DFT results

gaseous BH2(AsH3), name: (arsine)dihydridoboron / binary-encounter-Bethe (BEB) theory on Hartree-Fock orbitals with an ωB97M-V threshold (remark: not checked against measurements) / total EI cross section (50 eV): 8.19 Å² / total EI cross section (70 eV): 8.18 Å² / total EI cross section (100 eV): 7.57 Å² / total EI cross section (200 eV): 5.57 Å² / total EI cross section (500 eV): 3.08 Å² / total EI cross section (1000 eV): 1.83 Å²
alpha-GaN, (N_i + S_N) complex, Cs-symmetric defect, net charge 0 / RPBE at r2SCAN's lattice / N–S bond length at the defect: 1.657 Å
Si-N cleavage reaction in the SiN_x wet etch by aqueous HF (model cluster Si(OH)3-NH2), with 3 extra explicit water molecules and 1 M etchant, via an associative route / B3LYP-D4/C-PCM (remark: this method missed its lab check; ωB97M-V's Si-N barriers are far below those from measured etch rates) / free energy difference at 25 °C between the two points that fix the ωB97M-V barrier (upper minus lower): 14.3 kJ/mol
atomic Ru adsorbed on Ru(0001) precovered with 1.9 C6H6 per nm², slab area 1.59 × 10⁻¹⁴ cm² per cell / rev-vdW-DF2 / net charge of the adsorbed species by Bader analysis: -0.18 e / work-function difference between the surface with and without the adsorbate: -0.14 eV / highest harmonic wavenumber of the adsorbate: 213 cm^-1
gas-phase oxidative addition MoCp(CO)(NO) + HCl → MoHCpCl(CO)(NO) / PBE0-D3(BJ)//ωB97X-D3(BJ) (ωB97X-V for some structures) (remark: the same calculation in ωB97M-V missed its lab check on activation energies) / enthalpy barrier at 298 K with respect to the free reactants on the singlet potential energy surface: -67.6 kJ/mol
the reaction CH2CO* → CHCO* + H* on W(110) / r2SCAN+rVV10//rev-vdW-DF2 (remark: the same calculation in rev-vdW-DF2 missed its lab check) / activation barrier relative to the adsorbed reactant: 0.50 eV / ETS − E(gas-phase reactant): -2.82 eV
tetragonal PdTeI in P42/mmc, r2SCAN-relaxed structure / LAK (remark: without dispersion, so weakly bound layers or chains may lie too far apart) / average carrier speed at the Fermi level: 9.03 ×10⁵ m/s
an isolated pair of neutral Sc and La atoms, lowest electronic state found, the interaction energy over the bare nuclei's repulsion / scalar-relativistic r2SCAN (remark: not checked against measurements; r2SCAN's free La atom has a configuration that isn't the lowest in CCSD(T)) / interatomic screening function at 1.6 Å separation: 0.00126 / interatomic screening function at 1.8 Å separation: 0.000504 / interatomic screening function at 2 Å separation: 7.29e-05 / interatomic screening function at 2.2 Å separation: -0.000129 / interatomic screening function at 2.4 Å separation: -0.000223
Ta3Ga2 in P4/mbm, r2SCAN structure / HSE06 / ρλ along the a axis at constant λ: 27.9 ×10⁻¹⁶ Ω m² / ρλ along the c axis at constant λ: 11.7 ×10⁻¹⁶ Ω m² / constant-mean-free-path ρλ (harmonic mean over the three principal axes): 19.1 ×10⁻¹⁶ Ω m²
a-Si4O5N2, reaction Si-N + H2O → Si-OH + H-N of one molecule with one Si-N bond, N bound to 3 Si is displaced from Si with 3 O and 1 N ligands, at a single representative 1.76 Å bond forming Si–N–Si angles of 111° and 119° / PBE0-D3(BJ) on r2SCAN+rVV10 geometries (remark: a learned potential made the glass; the highest of 2 saddles) / calculated band gap Eg at Γ for the transition structure: 5.74 eV
reaction Mo(CH3C(CH2)(CH3)N)* → Mo* + CH3C(CH2)(CH3)N* on Mo/N-terminated β-Mo2N(001) / RPBE//rev-vdW-DF2 (remark: the barrier may be too low, as DFT didn't follow the whole path) / activation barrier relative to the adsorbed reactant: 0.86 eV
I adsorbed on clean Cu(111), coverage 1.5 nm⁻², periodic surface cell, 0.66 nm² in area / r2SCAN+rVV10 / number of cleaved back bonds in the supercell: 0.0
tetragonal intermetallic La2MgCu2 in P4/mbm, r2SCAN-relaxed structure / r2SCAN + Boltzmann transport with a constant mean free path (remark: this method missed its lab check) / ordinary RH at 295 K (H ∥ a, low-field limit, negative if electron-like): -1.09 ×10⁻¹⁰ m³/C / low-field ordinary Hall coefficient RH at 295 K for B ∥ c: -3.00 ×10⁻¹⁰ m³/C / direction-averaged initial slope dρ_H/dB of the ordinary Hall resistivity at 295 K (negative if electron-like): -1.73 ×10⁻¹⁰ m³/C
electron-impact fragmentation of SiH3F gas into the cation SiH2F⁺ and the atomic anion H⁻ / B2GP-PLYP-D3(BJ)//ωB97X-D3(BJ) (remark: not checked against measurements) / reaction threshold energy from thermochemistry at 0 K: 11.43 eV
gaseous bis(acetylacetonato)nickel (Ni(acac)2), Ni atom (bonded to 4 O), isolated molecule / r2SCAN on r2SCAN+rVV10 geometries / ground-state partial charge on Ni from Bader analysis: 1.06 e / atoms-in-molecules (AIM) charge on Ni with the core vacancy present and its charge counted: 1.12 e
free-standing brookite TiO2 nanosheet with (001) faces and 6 cation layers, Miller indices refer to a 9.2 × 5.4 × 5.1 Å cell, 2 O per 50 Å² cell on each surface replaced by 2 F each / r2SCAN+rVV10 (remark: not checked against measurements) / surface stress along the 5.44 Å cell edge (tensile positive): 0.73 N/m / surface stress in the in-plane direction orthogonal to the 5.44 Å edge of the surface cell (positive values tensile): 0.22 N/m / absolute off-diagonal component of the surface stress tensor, with one axis along the 5.44 Å cell edge: 0.02 N/m
dried amorphous SiO2, with strained, exposed Si and 1.4 free OH per nm², reaction Ru(tmm)(CO)3 → Ru(tmm)(CO)2* + CO (Ru(tmm)(CO)3 = tricarbonyl(trimethylenemethane)ruthenium) at a full inhibitor layer of aniline (bound by aniline → C6H6N* + H*; 1.4 per nm²), 1.45 nm² cell / rev-vdW-DF2//r2SCAN+rVV10 (remark: not checked against measurements; one patch of a glass that a learned potential made; the slab has a lower form) / energy of the adsorbed products relative to the separated reactants: 0.76 eV / ΔE_rxn (separated reactants → separated products): 0.85 eV
SiON wet-etch step in which F⁻ cleaves the Si-O bond of the model cluster Si(NH2)2(OH)-OSiH3 in water, with 3 extra explicit water molecules and 1 M etchant, via an associative route / PBE0-D3(BJ)/SMD//B3LYP-D4 (remark: this method missed its lab check) / Gibbs free energy of association of the separated reactants into the reactant complex at 25 °C: 18.8 kJ/mol / first transition-state free energy referenced to the reactants at infinite separation (silicon–fluorine bond formation, 25 °C): 56.0 kJ/mol / free energy of the adduct intermediate relative to the isolated reactants at 25 °C: 29.4 kJ/mol / ΔG of TS2 vs. separated reactants (Si–O cleavage, 25 °C): 66.5 kJ/mol / Gibbs free energy change from the separated reactants to the product complex at 25 °C: 12.7 kJ/mol
amorphous In-Ga-Zn oxide (In:Ga:Zn = 1:3:2), Zn atom (bonded to 4 O and 1 H; to 5 O without the defect; 2.11 Å from the defect) at an O vacancy holding two H (charge 0; as two H on metals; the missing O was bonded to 1 Ga and 3 Zn; nearest metals Ga at 1.8 Å, Zn at 2.0 Å, Zn at 2.2 Å, Zn at 2.2 Å and Ga at 3.0 Å) / r²SCAN (remark: not checked against measurements; a learned potential made the glass; with the core hole its sign may differ) / initial-state Zn 1s core-level binding energy shift relative to the Zn average in the defect-free film: 0.74 eV / initial-state chemical shift of the Zn 1s XPS binding energy from the same atom's defect-free value: 0.90 eV
tetragonal niobium phosphide (NbP) in I41md, free-standing (100) nanofilm (thickness 0.5 nm), 3 ML, T = 300 K, I ∥ [001] / RPBE on rescaled r2SCAN geometries (remark: not checked against measurements; functionals differ widely on its moments) / ballistic-limit G/W: 1.38 G₀/nm / Sharvin conductance per unit cross section GSh/A: 0.212 ×10¹⁵ S/m² / specific ballistic conductance (G/A) divided by its bulk value: 8.05 / (σ/τ)/(σ/τ)_bulk at equal constant τ: 3.53 / ratio of majority-spin to total ballistic conductance: 64 %
HfF4(100) with one added HfF4 unit, ligand transfer F* + Hhfac → hfac* + HF, which hands hfac to the added Hf atom (originally bonded to 6 F), periodic surface cell, 1.52 nm² in area / RPBE//r2SCAN+rVV10 (remark: not checked against measurements) / adsorption energy E_ads prior to reaction, with negative values for exothermic adsorption: -0.01 eV / energy of the adsorbed products relative to the separated reactants, before desorption: 1.20 eV / overall reaction energy for the lowest-energy surface structure found, separated reactants to separated products: 0.07 eV
gaseous Si2, name: disilicon / binary-encounter-Bethe (BEB) theory on Hartree-Fock orbitals with an ωB97M-V threshold / maximum total electron ionization cross section σ_max: 9.08 Å²
non-polar orthorhombic (Pbcn) Hf0.5Zr0.5O2 with In on 6.25% of the cation sites and Ta on 6.25% of the cation sites, stress-free, one quasi-random Hf14Zr14In2Ta2O64 cell / LDA (remark: not checked against measurements) / minimum pseudocubic lattice parameter: 4.930 Å / length of the middle pseudocubic axis: 5.132 Å / max(apc, bpc, cpc): 5.595 Å
tetragonal (P42/nmc) Hf0.5Zr0.5O2 with Sr on 6.25% of the cation sites and compensating vacancies on 3.12% of the O sites, clamped to the polar phase's (001) plane at -2% biaxial strain, in its own lowest orientation, one quasi-random Hf15Zr15Sr2O62 cell / LDA (remark: not checked against measurements; the tetragonal cell is distorted, and is tetragonal only on average) / minimum pseudocubic lattice parameter: 4.902 Å / length of the middle pseudocubic axis: 5.115 Å / max(apc, bpc, cpc): 5.157 Å